With rev-vdW-DF2, we obtain for the reaction CoCp(CO)2(g) + 2 SiH4(g) → CoSi2(s) + 5/2 C2H2(g) + 2 CO(g) + 4 H2(g) (remark: this method missed its lab check, putting depositions too far uphill) an electronic reaction energy of 5.22 eV, a reaction free energy with each gas at 1 bar (200 °C) of 1.23 eV, a reaction free energy with each gas at 1 bar (300 °C) of 0.49 eV and a reaction free energy with each gas at 1 bar (400 °C) of -0.26 eV.
With scalar-relativistic CCSD(T), we obtain for an isolated pair of neutral Ne and Y atoms (lowest electronic state found, head-on collision, by centre-of-mass energy) (remark: not checked against measurements; less sure, as one determinant describes the pair poorly) a distance of closest approach (at 100 eV) of 0.908 Å.